| crystal | symmetry | system | method | remark | surface energy [J/m2] |
|---|---|---|---|---|---|
| LiCaPbInSe4 | Imma | (001) surface | r2SCAN | - | 0.36 |
| ordered TcGa0.5Al0.5Si (11-1) surface | C2 | - | r2SCAN | may be polar | 2.12 |
| Mg2PdZnGe2 (100) surface | P-4m2 | - | r2SCAN | - | 0.99 |
| MgSc2S4 (100) surface | Fd-3m | - | r2SCAN | may be polar | 0.89 |
| Cs3LiMgSe2I2 (107) surface | I-4m2 | - | r²SCAN+rVV10 | - | 0.31 |
| ZrNb6 (21-31) surface | R-3 | - | r2SCAN | - | 2.22 |
| Ta3Ge (111) surface | Cmcm | - | r2SCAN | - | 2.69 |
| K2Ba6Cd7Sn9Ge30 (01-12) surface | R3 | - | r²SCAN+rVV10 | may be polar | 0.81 |
| Si20BC18N (100) surface | Pmm2 | - | r2SCAN | - | 3.16 |
| CaDyLuTa2WN6 (312) surface | C2221 | - | r2SCAN | may be polar | 2.14 |
| Sr2CuO2Cl (0001) surface | R-3m | - | r²SCAN+rVV10 | - | 0.68 |
| YPd2B2C (110) surface | I4/mmm | - | r2SCAN | - | 1.51 |